Computed values

1. wurtzite CdTe (space group #186), Cᵢ: r2SCAN binding energy (BE) of one additional C atom -5.08 eV, V(host + one C atom) − V(host) -4.6 Å³, C-induced change in net cell magnetic moment (one atom added) 0.00 Bohr magnetons